DFT results

| formula | space group | system | method | result |
|---|---|---|---|---|
| Zn6Ba2Ge3 | #189 | (11-21)-oriented surface | r²SCAN | surface energy σ 0.70 J m⁻² |
| Zr6C3O2 | #12 | (1 0 -1)-oriented surface, slab: large | the study of adsorption in BEEF-vdW (on RPBE's structures) | standard deviation of the hydrogen adsorption energy over the BEEF-vdW ensemble 0.15 eV |
| BeSiO3 | #4 | - | r²SCAN+rVV10 | D_calc 2.71 g/cm3; formation energy ΔEcp relative to the most competing phases 93 meV per atom; E_coh per atom 6.39 eV/atom |
| Ni2V2NbTa | #38 | (1 1 1)-oriented surface, spin-paired calculation | r²SCAN | surface energy σ 2.88 J m⁻² |
| rhombohedral C60 polymer (carbon) | - | Sn_C center | r²SCAN+rVV10, against HSE06's band edges | acceptor level above the VBM 1.00 eV; min(ET − EV, EC − ET) for the deepest defect level 0.32 eV; defect-related photoluminescence (PL) peak energy 0.87 eV; defect capture barrier Eb (classical) 1.45 eV |
| ordered ZnTe0.5S0.5 | #8 | - | HSE | computed smallest direct band-gap energy Eg,dir 2.11 eV |
| Mo5Ta7 | #123 | - | r²SCAN | bulk modulus B0 231 GPa |
| Sc6Se5S | C2/m | (131) surface | r²SCAN | vacuum work function 2.93 eV |